Computed values

Q: What does DFT-PBEsol give for rock-salt InAs in Fm-3m?
A: The bulk modulus is 72 GPa.
In experiments on it, the bulk modulus is 40.6 GPa (rock-salt, high-pressure phase, extrapolated to zero pressure, EDXD).